5-layer stack of BN in Ab Ba Ac Ca Ac stacking, stacking listed bottom to top, anions in uppercase by rev-vdW-DF2 (remark: not checked against measurements; this method probably binds layers somewhat too strongly) → interlayer binding energy (per interface) 21.20 meV/Å²